DFT results

With DFT-PBE, we obtain for rhombohedral ordered KCl0.5Br0.5 [No. 166] (+0.8% (0001) biaxial strain) a strain along the (0001) plane normal of -0.771 %.
With DFT-PBE, we obtain for La2FeAlO6 [R-3] (+1.5% biaxial strain in the (0001) plane) (remark: not the ground state) a strain along the (0001) plane normal of -0.914 %.
With r²SCAN+D3(BJ), we obtain for trigonal NbWSe4 [No. 164] (-0.8% (0001) biaxial strain) a strain along the (0001) plane normal of 0.270 %.
Calculations on trigonal CoPt3Al6 [No. 156] (+0.8% (0001) biaxial strain) with DFT-PBEsol yield a strain along the (0001) plane normal of -0.543 %.
Calculations on trigonal VMoN2 [No. 164] (-3% (0001) biaxial strain) with DFT-PBEsol yield a strain along the (0001) plane normal of 1.453 %.
Calculations on trigonal HfReS2Se2 [No. 156] (+1.5% (0001) biaxial strain) with PBE+D3(BJ) yield a strain along the (0001) plane normal of -0.358 %.
Calculations on trigonal WMoSe2Te2 [No. 156] (-0.5% (0001) biaxial strain) with PBE+D3(BJ) yield a strain along the (0001) plane normal of 0.206 %.
Calculations on hexagonal K3Mo2Cl9 (potassium nonachlorodimolybdate(III)) [No. 194] (+2.4% (0001) biaxial strain) with DFT-PBE yield a strain along the (0001) plane normal of -0.930 %.